Calculated properties

TaCoGe2Si2 [R3m] was studied in MACE-MPA-0 (machine-learned potential), where its bulk modulus B_0 equals 143 GPa.